First-principles data

formula  symmetry  case  functional  remark  hole effective mass (harmonic mean over directions) [m0]
aluminum orthoniobate  P-4m2, no. 115  at a pressure of 2 GPa  optB88-vdW  doubtful  1.057